DFT results

Al3GaP2As2 in Pmm2 by PET-OMAD-S (machine-learned potential) (remark: without LO-TO splitting) -> highest optical phonon frequency at Γ 435 1/cm
RuPt in P4/mmm by PET-OMAD-S (machine-learned potential) -> isotropic aggregate VS 3.055 km s⁻¹, θD from elastic constants 418.9 K
ZrAg2Ga in I4/mmm by r²SCAN+SOC -> volume per atom 18.0 Å³/atom
LiNa2CuO2 in I4/mmm by TASK -> electron effective mass 2.50 m₀
tantalum(IV) sulfide (TaS2) in R-3m, biaxial ε∥ = -0.8%, (0001) plane by r²SCAN+D3(BJ) -> DOS within ~0.2 eV of EF 0.478 states/eV per atom, mean Fermi speed 5.485 10⁵ m/s, energy relative to the unstrained structure 1.592 meV/atom, mean in-plane stress σ∥ (positive = tensile) -1.723 GPa
Pt2GaSi in P4/mmm by PET-OMat-S (machine-learned potential) -> softest optical mode frequency at q = 0 (negative if unstable) 22.44 1/cm
La3Sn in I4/mmm by GGA-PBEsol -> calculated band-gap energy 0.00 eV
silicon dioxide (SiO2) in C222_1, [001] axis strained uniaxially by +3% by BKS (force field) -> energy relative to the unstrained structure 3.103 meV/atom, stress along the uniaxial loading direction (positive for tension) 2.040 GPa
L12 TiCo3 in Pm-3m, -3.6% biaxial strain in the (111) plane, other dimensions held by PBEsol+DMFT -> max. long-lived d moment (PM state) 0.279 μ_B, largest instantaneous d-shell moment m_inst 1.450 μ_B, quasiparticle mass renormalisation 1.542
YPt5As in P4/mmm by GGA-PBEsol (remark: without LO-TO splitting) -> highest optical phonon frequency at Γ 242 1/cm
LuPt in Cmcm, at the lattice parameters of YPt by GGA-PBEsol -> DOS within ~0.2 eV of EF 0.625 states/eV per atom, mean Fermi speed 5.043 10⁵ m/s, directionally averaged bare plasma frequency 5.001 eV, bulk resistivity × MFP, directional mean 12.17 10⁻¹⁶ Ω m²
Zn3In2Se6 in R3 by GGA-PBEsol -> K0 43 GPa
Sr5SSe4 in I4/mmm, at a pressure of 1 GPa by optB88-vdW -> volume per atom 29.6 Å³/atom
In2Al2NP3 in Amm2 by vdW-DF2 -> softest optical mode frequency at q = 0 (negative if unstable) 54.25 1/cm
TiNb2GaC3 in R3m by GGA-PBEsol -> ΔHf -0.11 eV atom⁻¹
GaAlN2 in P4/nmm, biaxially strained by +1.6% in the (001) plane, cell otherwise fixed by r²SCAN -> mean NN distance 2.032 Å, shortest bond length from N to its first coordination sphere 1.995 Å, maximum first-shell N–neighbour separation r_max 2.157 Å